Computed values

* RuCoNiAl3 [No. 156]: TPSS DOS within ~0.4 eV of E_F 0.394 states/eV per atom
* TiMoSi [No. 46], germanium incorporated on the silicon sublattice, substituted fraction x = 1/8: r²SCAN+D3(BJ)-ATM DOS within ~0.4 eV of E_F 0.703 states/eV per atom
* A15 Nb3Ge [No. 223], arsenic incorporated on the germanium sublattice, substituted fraction x = 1/8: LDA (remark: doubtful: the average over energy may be far from the value at the Fermi level itself, and can even change the other way) DOS within ~0.4 eV of E_F 0.982 states/eV per atom
* WC [Fm-3m]: r2SCAN DOS within ~0.4 eV of E_F 0.499 states/eV per atom, maximum zone-centre vibrational frequency of the computational cell 505.5 cm⁻¹
* Pb2Si3CGe4 [Cm]: PBE DOS within ~0.4 eV of E_F 0.306 states/eV per atom
* TaC [No. 186], neutral missing carbon atom (site 1 of 2), 32-atom supercell: r²SCAN+rVV10 DOS within ~0.4 eV of E_F 0.368 states/eV per atom
* Ti2NbCN2 [No. 156], neutral missing titanium atom (next to 6 N), 24-atom supercell: WC DOS within ~0.4 eV of E_F 0.337 states/eV per atom
* Nb2S3Se [No. 156], tantalum incorporated on the niobium sublattice (site 4 of 4), 8.33% Ta doping: GFN1-xTB (tight binding) DOS within ~0.4 eV of E_F 0.963 states/eV per atom